Computed values

When OH on Si-terminated NbSi2(10-12) with 13.7 O atoms per nm² preadsorbed (slab area 1.53 × 10⁻¹⁴ cm² per cell) is calculated with rev-vdW-DF2 (remark: the surface itself rearranges; the layer has a lower arrangement that the search missed; may include a further rebuilding of the surface), the shortest bond from adsorbate O to surface Si is 1.61 Å and the O-H bond length within the adsorbate is 0.97 Å.